HSE06-D3//r²SCAN+rVV10 gives SiH4 adsorbed on GaAs(110), with one OH on each top Ga and one H on each top As (coverage 0.74 per nm², intact) (remark: not checked against measurements; the surface is metastable, as it has a lower form) an adsorption energy (negative if bound) of -0.28 eV.

rev-vdW-DF2 gives trimethylgallium (TMGa) on clean Co(0001) (coverage 1.19 per nm², reacted: split into GaCH3 (on Co) and 2 × CH3 (on Co), 2 Ga-C bonds opened) (remark: the same calculation in r2SCAN+rVV10 missed its lab check; other products may be lower) a reactive adsorption energy from the gas (negative if exothermic) of -2.45 eV.

ωB97M-V//ωB97X-D3(BJ) gives the gas-phase dissociative ionization e⁻ + ZnMe(NiPr2) → Zn(NiPr2) + CH3⁺ + 2 e⁻ (remark: not checked against measurements) a thermochemical threshold energy at 0 K of 13.05 eV.

r²SCAN-D4//PBE0-D3(BJ) predicts that the gas-phase reaction Pb(NEtMe)4 → Pb(NEtMe)3 + NEtMe (remark: not checked against measurements) has a bond dissociation enthalpy at 298 K of 53.0 kJ/mol.

transition-state theory on r²SCAN+rVV10 (no better than guessing on published processes) predicts that the initial uptake of tricarbonyl(cycloheptatriene)molybdenum with no inhibitor on Mo(110) (bare) vs. AlN(0001) (top Al atoms: 75% NH2, 25% NH3) (p_precursor = 10 Pa) (remark: this method missed its lab check on sticking probabilities; first steps on ideal surfaces, not a film's selectivity; this approach missed its lab check on selectivity; uptake on Mo(110) may be too high) has a log10 of the uptake rate on Mo(110) over that on AlN (150 °C) of 18.3, a log10 of the uptake rate on Mo(110) over that on AlN (250 °C) of 15.8 and a log10 of the uptake rate on Mo(110) over that on AlN (350 °C) of 14.0.

transition-state theory on optB88-vdW//r²SCAN+rVV10 predicts that tetrakis(dimethylamido)titanium adsorbed on a full inhibitor layer of acetylacetone (enol) (bound by Hacac → C5H7O2* + ½ H2; 2.5 per nm²) on Ru (0001), bare (1.57 nm² supercell, gas pressure 10 Pa) (remark: not checked against measurements; with estimated vibrations) has a log10 of the equilibrium fractional coverage by the intact molecule, ignoring reactions (250 °C) of -5.0.

DFT (r2SCAN) predicts that a Pb-for-Zr substitution in ordered Hf0.5Zr0.5O2 (P-1) (ordered alloy) has a distance from the Pb atom to its nearest neighbour, O (charge 0) of 2.11 Å, a displacement of the Pb atom from the lattice site (charge 0) of 0.05 Å, a distance from the Pb atom to its nearest neighbour, O (charge -2) of 2.25 Å and a displacement of the Pb atom from the lattice site (charge -2) of 0.12 Å.

rev-vdW-DF2//r²SCAN+rVV10 gives the reaction SiH3Cl(g) → SiH2Cl* + H* (dissociative adsorption) at the two atoms of one dimer (bare Ge and bare Ge) on clean Si(001)-2×1 (2.36 nm² cell) (remark: not checked against measurements) an adsorption energy before reaction (negative if bound) of -0.43 eV and a reaction energy (from the separated reactants to the product) of -1.41 eV.

r²SCAN+rVV10 predicts that polar orthorhombic (Pca21) HfO2 with Y on 6.25% of the cation sites and compensating vacancies on 1.56% of the O sites ((111) film, +3% biaxial strain, Hf30Y2O63 SQS cell, single domain, axis 1 = long axis, axis 3 ∥ P (fluorite reference)) (remark: not checked against measurements) has an elastic constant C11 of 213 GPa, an elastic constant C22 of 353 GPa, an elastic constant C33 of 356 GPa, an elastic constant C23 of 93 GPa, an elastic constant C13 of 39 GPa and an elastic constant C12 of 62 GPa.

DFT (PBEsol) predicts that grain-boundary Cl in fcc Cu (Σ9 asymmetric tilt, planes (111)/(-1-15), axis [1-10]) (Γ = 1/1.00 atoms/nm²) (remark: the same calculation in r2SCAN missed its lab check) has a segregation energy from a substitutional site in bulk Cu (negative if bound) (most stable site) of -0.60 eV.

r²SCAN-D4/SMD//B3LYP-D4 with no outer waters gives the aqueous half-reaction [VOCl2(H2O)3]⁺ + H⁺ + e⁻ ⇌ [VCl2(OH)(H2O)3]⁺ (remark: the same calculation in ωB97M-V/SMD missed its lab check; the method's mean absolute error on like measurements is 0.26 V) a standard reduction potential vs SHE of 0.53 V.

r²SCAN-D4/SMD//B3LYP-D4 predicts that the Zr–O cleavage reaction Zr(OH)3–OSi(OH)3 + H2O2 in water (zirconium silicate cluster model, O–O bond unbroken) (explicit solvation by 3 further H2O, 1 mol dm⁻³ etchant, mechanism in which the metal first coordinates the new ligand) (remark: this method missed its lab check; includes the metal's uptake of water; the metal may hold too few waters; forms with a further bridge, which can be much lower, were left out) has a Gibbs energy of the third intermediate relative to the separated reactants (with the bond whole and a new group other than water on the metal, 25 °C) of -33.9 kJ/mol, a Gibbs energy of the fourth transition state relative to the separated reactants (Zr-O breaks, 25 °C) of -21.3 kJ/mol and a Gibbs energy of the product complex relative to the separated reactants (25 °C) of -30.5 kJ/mol.

DFT (r2SCAN) predicts that B in an interstitial site at the (011) twin boundary of MnP-structured NiSi (most stable solute configuration, Γ = 1/0.66 atoms/nm²) has a shortest B-Ni distance from the solute of 1.91 Å, a shortest B-Si distance from the solute of 2.00 Å, a Bader charge of the B solute of -1.09 e and a Voronoi volume of the B solute of 9.5 Å³.

DD-r²SCAN gives interstitial H in α-Al2O3 (R-3c) (in its lowest form at each charge) (remark: not checked against measurements) a lowest principal value of the elastic dipole (positive if it expands the crystal) (charge +1, Fermi level at the valence band top) of -0.9 eV, a middle principal value of the elastic dipole (positive if it expands the crystal) (charge +1, Fermi level at the valence band top) of 3.5 eV and a highest principal value of the elastic dipole (positive if it expands the crystal) (charge +1, Fermi level at the valence band top) of 12.2 eV.

r²SCAN ΔSCF on HSE06 geometries gives an Al atom (bonded to 4 O at 1.77 to 1.98 Å and 1 Si at 2.58 Å; 1.5 Å from the defect's centre; 0.2 Å into the amorphous Al2O3 from the interface) at an O vacancy (charge 0; 0.5 Å into the amorphous SiO2 from the interface) in a stack of amorphous Al2O3 on amorphous SiO2 (remark: atoms' shifts narrowly missed their lab check; one small model of the interface; the frozen core made Al's shifts 12% off in test molecules) a core-level Al 2p binding-energy shift (relative to the same atom without the defect) of 0.01 eV.

r²SCAN-D4//ωB97X-D3(BJ) predicts that the gas-phase ion-pair formation e⁻ + AsH2(NEt2) → AsH2⁻ + NEt2⁺ (rearranged) + e⁻ (remark: not checked against measurements) has a thermochemical threshold energy at 0 K of 6.05 eV.

ωB97X-D3(BJ) predicts that gaseous InO2⁻ (singlet, anion of: indium dioxide) has a harmonic wavenumber (mode 1 of 4 in ascending order) of 181 cm-1, a harmonic wavenumber (mode 2 of 4 in ascending order) of 183 cm-1, a harmonic wavenumber (mode 3 of 4 in ascending order) of 714 cm-1 and a harmonic wavenumber (mode 4 of 4 in ascending order) of 806 cm-1.

r²SCAN-D4//ωB97X-D3(BJ) gives the gas-phase dissociative ionization e⁻ + Ga(allyl)2 → Ga(allyl)⁺ + allyl + 2 e⁻ (remark: not checked against measurements) a thermochemical threshold energy at 0 K of 7.81 eV.

RPBE on r²SCAN geometries gives Au substituted at the Ta position in non-crystalline Ta4N5 (arithmetic mean over sites) (remark: not checked against measurements; a learned potential made the glass; some hops differ from the host atom's; only 2 sites gave a value; sites were chosen for an easy hop of the host's atom) a binding energy to a neighbouring Ta vacancy (positive if they attract) of -0.71 eV.

CCSD(T)//ωB97X-D3(BJ) predicts that the abstraction Nb(CH3)3Cl2(g) + SiH3(g) → Nb(CH3)3Cl(g) + SiH3Cl(g) (remark: the same calculation in ωB97M-V missed its lab check on transition metals' reaction enthalpies) has a reaction enthalpy at 298 K of -72.4 kJ/mol.

ωB97M-V/C-PCM//B3LYP-D4 predicts that aqueous Ge-Si scission with OH⁻ as the etching species (Ge(SiH3)2(OH)-SiH3 cluster for SiGe) (3 additional explicit waters, etchant concentration 1 mol/L, associative mechanism, alternative to the lowest-energy path located) (remark: this method missed its lab check; rough, as a constrained structure stands in for a saddle; ωB97M-V's barriers for Ge and SiGe are far above those from measured etch rates) has a Gibbs energy barrier at 25 °C (largest rise from the reactants or any minimum reached first) of 81.3 kJ/mol.

hybrid DFT (HSE06) predicts that a-In-Ga-Zn-O (In:Ga:Zn = 3:2:1) containing an O_i defect (at a site where it rests at charge 0 as a peroxide ion, with O bonded to In at 2.35 Å, In at 2.38 Å, In at 2.44 Å, and O bonded to In at 2.13 Å, In at 2.17 Å, In at 2.43 Å) (remark: a learned potential made the glass; not checked against measurements, and a related check on crystals missed; one site in one model) has a transition level above valence band (0/-2) of 1.34 eV.

LAK on r²SCAN geometries predicts that an O atom (bonded to 1 In, 1 Ga and 1 Zn; 2.41 Å from the defect) at an O vacancy holding two H (charge +2; as one H on metal and a hydroxyl; the missing O was bonded to 2 In, 1 Ga and 1 Zn; nearest metals Zn at 2.0 Å, Ga at 2.1 Å, In at 2.5 Å, In at 2.9 Å and Ga at 3.2 Å) in amorphous In-Ga-Zn-O (In:Ga:Zn = 1:2:1) (remark: such values missed their lab check; a learned potential made the glass) has a quadrupole coupling C_Q of ¹⁷O of 5.22 MHz.

DD-r²SCAN predicts that N on C's site in 4H-SiC (P63mc) (in its lowest form at each charge) (remark: not checked against measurements) has a relaxation volume (charge +1, Fermi level at the valence band top) of -2.9 Å³, a relaxation volume (charge +1, Fermi level at the conduction band bottom) of -2.4 Å³, a slope of the formation energy with tensile biaxial strain in the (001) plane (charge +1, Fermi level at the valence band top) of 38 meV/% and a slope of the formation energy with tensile strain under uniaxial stress along [100] (charge +1, Fermi level at the valence band top) of 15 meV/%.